formula & system & functional & result \\
\hline
monoclinic hafnium oxide & magnesium-fluorine pair (Mg$_\text{Hf}$–F$_\text{O}$) & DFT (r2SCAN) & lowest energy found at a separation of 4.87 Å relative to the nearest-neighbor pair (charge state -1) 0.62 eV; lowest energy found at a separation of 4.98 Å relative to the nearest-neighbor pair (charge state -1) 0.64 eV \\
gallium nitride (GaN) & scandium-cadmium pair (Sc$_\text{Ga}$–Cd$_\text{Ga}$) & DFT (r2SCAN) & lowest energy found at a separation of 4.5 Å relative to the nearest-neighbor pair (charge state -1) 0.04 eV \\
m-zirconia & titanium-nitrogen pair (Ti$_\text{Zr}$–N$_\text{O}$) & DFT (r2SCAN) & lowest energy found at a separation of 3.88 Å relative to the nearest-neighbor pair (charge state -1) 0.08 eV; lowest energy found at a separation of 4.05 Å relative to the nearest-neighbor pair (charge state -1) 0.14 eV; lowest energy found at a separation of 4.27 Å relative to the nearest-neighbor pair (charge state -1) 0.12 eV; lowest energy found at a separation of 4.4 Å relative to the nearest-neighbor pair (charge state -1) 0.13 eV; lowest energy found at a separation of 4.47 Å relative to the nearest-neighbor pair (charge state -1) 0.11 eV; lowest energy found at a separation of 4.52 Å relative to the nearest-neighbor pair (charge state -1) 0.03 eV \\